With r2SCAN+rVV10, we obtain for the etch reaction CaF2(s) + 2 C2H6(g) → Ca(C2H5)2(g) + 2 HF(g) of bulk CaF2 (Fm-3m) a total reaction energy per atom removed of 10.42 eV.

Calculations on the reaction Hf* + 4 F* + 3 HNMe2(g) → Hf vacancy + HfF(NMe2)3(g) + 3 HF(g) at a top Hf atom (originally bonded to 6 F) on amorphous form of HfOF₂ (1.39 nm² cell) with r2SCAN+rVV10 (remark: this method missed its lab check on which materials etch; one site of one small amorphous model) yield a total reaction energy per atom removed of 6.40 eV.

With HSE06-D3(BJ)//r2SCAN+rVV10, we obtain for the reaction Al* + 3 F* + N2H4(g) → Al vacancy + AlF3(N2H4)(g) at a top Al atom (originally bonded to 6 F) on six-coordinate site of α-AlF₃(011̄2) (1.92 nm² cell) (remark: not checked against measurements) a total reaction energy per atom removed of 3.50 eV.

With r2SCAN+rVV10, we obtain for the reaction Sc* + 3 F* + Htfac(g) → Sc vacancy + ScF2(tfac)(g) + HF(g) (tfac = trifluoroacetylacetonate) at a top Sc atom (originally bonded to 5 F) on ScF₃(100) (5-fold-coordinated site) (1.62 nm² cell) (remark: this method missed its lab check on which materials etch; includes a rearrangement of the surface; the vacancy's form may be peculiar to r2SCAN+rVV10) a total reaction energy per atom removed of 4.59 eV.

Calculations on the reaction Sn* + 4 F* + en(g) → Sn vacancy + SnF4(en)(g) (en = ethylenediamine) at a top Sn atom (originally bonded to 6 F) on (001) SnF₄ (1.65 nm² cell) with ωB97M-V//r2SCAN+rVV10 (remark: not checked against measurements) yield a total reaction energy per atom removed of 1.94 eV.

Calculations on the etch reaction LaCl3(s) + 3 CF3COOH(g) → La(CF3COO)3(g) + 3 HCl(g) of bulk solid phase of LaCl₃ (P63/m) with HSE06-D3(BJ)//r2SCAN+rVV10 (remark: only r2SCAN+rVV10 has a lab check's verdict) yield a total reaction energy per atom removed of 3.26 eV.

With r2SCAN+rVV10, we obtain for the reaction Ga* + 3 F* + C2H6(g) → Ga vacancy + GaF2(C2H5)(g) + HF(g) at a top Ga atom (originally bonded to 6 F) on six-coordinated surface site of GaF₃(011̄2) (2.01 nm² cell) (remark: this method missed its lab check on which materials etch) a total reaction energy per atom removed of 5.26 eV.

With RPBE//r2SCAN+rVV10, we obtain for the reaction Hf* + 4 F* + PEt3(g) → Hf vacancy + HfF4(PEt3)(g) at a top Hf atom (originally bonded to 6 F; already out on the surface, 6.3 Å from its lattice site) on fluorinated m-HfO₂(1̄11) with 18.3 F/nm² (in a rebuilt form of the surface, 1.31 nm² cell) (remark: not checked against measurements; the surface has many rebuilt forms, and lower ones may exist; the surface is metastable, as it has a lower form) a total reaction energy per atom removed of 0.34 eV.

Calculations on the reaction Hf* + 4 Cl* + 3 CH3COOH(g) → Hf vacancy + HfCl(CH3COO)3(g) + 3 HCl(g) at a top Hf atom (originally bonded to 4 O and 3 Cl) on chlorinated (1̄11) facet of m-HfO₂ carrying 9.2 Cl per square nanometre (1.31 nm² cell) with RPBE//r2SCAN+rVV10 (remark: r2SCAN+rVV10 missed its lab check on which materials etch; includes the strain of a crowded layer; may include a rearrangement of the surface) yield a total reaction energy per atom removed of -2.12 eV.

Calculations on the reaction Zn* + 2 F* + CF3COOH(g) → Zn vacancy + ZnF(CF3COO)(g) + HF(g) at a top Zn atom (originally bonded to 5 F) on (110) ZnF₂ (1.65 nm² cell) with ωB97M-V//r2SCAN+rVV10 (remark: r2SCAN+rVV10 missed its lab check on which materials etch) yield a total reaction energy per atom removed of 3.72 eV.

Calculations on the etch reaction FeF3(s) + Hacac(g) → FeF2(acac)(g) + HF(g) of bulk solid phase of FeF₃ (R-3c) with r2SCAN+rVV10 yield a total reaction energy per atom removed of 1.94 eV.

With HSE06-D3(BJ)//r2SCAN+rVV10, we obtain for the etch reaction InF3(s) + PEt3(g) → InF3(PEt3)(g) of bulk InF3 (R-3c) (remark: only r2SCAN+rVV10 has a lab check's verdict) a total reaction energy per atom removed of 1.41 eV.

Calculations on the reaction Mn* + 2 Cl* + en(g) → Mn vacancy + MnCl2(en)(g) (en = ethylenediamine) at a top Mn atom (originally bonded to 5 Cl) on MnCl2(10-14) (1.58 nm² cell) with HSE06-D3(BJ)//r2SCAN+rVV10 (remark: not checked against measurements) yield a total reaction energy per atom removed of 1.12 eV.

With ωB97M-V//r2SCAN+rVV10, we obtain for the reaction Al* + 3 F* + 2 H2O(g) → Al vacancy + AlF(OH)2(g) + 2 HF(g) at a top Al atom (originally bonded to 3 F and 3 O) on surface-fluorinated α-Al₂O₃(0001), 10.2 F nm⁻² (in a rebuilt form of the surface, 1.37 nm² cell) (remark: r2SCAN+rVV10 missed its lab check on which materials etch; the surface has many rebuilt forms, and lower ones may exist) a total reaction energy per atom removed of 5.56 eV.

With rev-vdW-DF2//r2SCAN+rVV10, we obtain for the reaction Sn* + 4 F* + 3 HBr(g) → Sn vacancy + SnFBr3(g) + 3 HF(g) at a top Sn atom (originally bonded to 5 O and 1 F) on fluorinated rutile SnO₂ (110) facet with 9.3 × 10¹⁴ F atoms/cm² (1.29 nm² cell) (remark: r2SCAN+rVV10 missed its lab check on which materials etch; sensitive to the slab's thickness) a total reaction energy per atom removed of 3.00 eV.

With ωB97M-V//r2SCAN+rVV10, we obtain for the reaction Mg* + 2 F* + CF3COOH(g) → Mg vacancy + MgF(CF3COO)(g) + HF(g) at a top Mg atom (originally bonded to 5 F) on MgF2(110) (1.58 nm² cell) (remark: r2SCAN+rVV10 missed its lab check on which materials etch) a total reaction energy per atom removed of 5.53 eV.